Computed values

Crystal  Space group  Case  Method  Remark  Result
IrCo7  Fm-3m  -  PET-OMat-S (machine-learned potential)  -  formation energy 0.03 eV/atom
SrAuPtSi2  I-4m2  fixed SrAuCuSi2 cell  HSE12s+SOC  -  calculated band gap 0.00 eV
TiNbSi2  C2/m  -  PET-MAD-S 1.6 (machine-learned potential)  -  bulk modulus 137 GPa
SrMgAgBi  F-43m  -  SCAN  doubtful  density of states within about 0.2 eV of the Fermi level 0.106 states/eV per atom